Computed values

BaCr4S7 (P21/c, No. 14) was studied in r2SCAN meta-GGA, where its average Bader volume of Ba equals 26.7 Å^3, its average Bader volume of Cr equals 9.5 Å^3 and its average Bader volume of S equals 23.7 Å^3. VRhGa (P63/mmc) was studied in r2SCAN meta-GGA, where its ρλ product along the least favorable axis equals 44.2 ×10⁻¹⁶ Ω m². Sc4CSe2S (P2/m, No. 10) was studied in r2SCAN meta-GGA, where its orbital-resolved DOS at E_F for Sc 3d (eV⁻¹ per Sc atom) equals 0.59, its orbital-resolved DOS at E_F for C 2p (eV⁻¹ per C atom) equals 0.054, its orbital-resolved DOS at E_F for Se 4p (eV⁻¹ per Se atom) equals 0.070 and its orbital-resolved DOS at E_F for S 3p (eV⁻¹ per S atom) equals 0.038. Within r²SCAN+U, Ti2O3F (Pnnm, No. 58) is found to have a spacing between the uppermost valence band and the next one of like spin of 0.00 eV. Fe2Co3Ni2 (C2/m, No. 12) was studied in r2SCAN meta-GGA, where its average Bader volume of Fe equals 10.7 Å^3, its average Bader volume of Co equals 11.1 Å^3 and its average Bader volume of Ni equals 11.3 Å^3. Within r²SCAN+rVV10 shifted to the HSE06 gap, Ga2AlTe3 (C2/m, No. 12) is found to have a theoretical optical absorption onset relative to E_g of 0.21 eV, a lowest photon energy with direct absorption coefficient α_dir ≥ 10 μm⁻¹ of 2.90 eV, a direct absorption coefficient at 589 nm of 0.96 per μm and a limiting efficiency of a 0.5-micrometre-thick solar cell based on the direct absorption spectrum of 18.6 %. Within r²SCAN+rVV10, SrBr3 (Pmmn, No. 59) is found to have an E_form of -1.78 eV atom⁻¹. Within r2SCAN meta-GGA, PrCuSe2 (P21/c, No. 14) is found to have an average net Bader charge per Pr atom of 1.87 e, an average net Bader charge per Cu atom of 0.34 e and an average net Bader charge per Se atom of -1.10 e. V2WRh9 (R-3m, No. 166) was studied in r2SCAN meta-GGA, where its theoretical E_gap equals 0.00 eV. La4Zn3Si5 (P-6m2) was studied in r2SCAN meta-GGA, where its ρλ product along the least favorable axis equals 54.0 ×10⁻¹⁶ Ω m². WPt12Cu3 (P4/mmm, No. 123) was studied in r2SCAN meta-GGA, where its imaginary part of the interband dielectric function at 0.5 eV equals 159, its imaginary part of the interband dielectric function at 0.75 eV equals 126, its imaginary part of the interband dielectric function at 1 eV equals 81, its imaginary part of the interband dielectric function at 1.25 eV equals 53, its imaginary part of the interband dielectric function at 1.5 eV equals 44 and its imaginary part of the interband dielectric function at 2 eV equals 24. Pt2Zn2Ga (P-3m1, No. 164) was studied in r2SCAN meta-GGA, where its E_form equals -0.53 eV atom⁻¹.